compound; case; theory; remark; core-level C 1s binding energy (from the vacuum level of the adsorbate-free surface, calibrated to one measured line) [eV]
a-SiO2 (4.1 OH/nm²); "C atom (in C2H5Ga; bonded to 3 H and C) of the adsorbed product of the step O-H* + O-GaEt2* → (O)2GaEt* + C2H6 (earlier: GaEt3 binds at O-H and loses Et as C2H6), surface coverage 0.69 nm⁻²"; HSE06 ΔSCF on r2SCAN+rVV10 geometries; "its lab check passed, but had no case like this; one small patch, and a learned potential made the glass; the surface is metastable, as it has a lower form; the product may have lower forms"; 290.53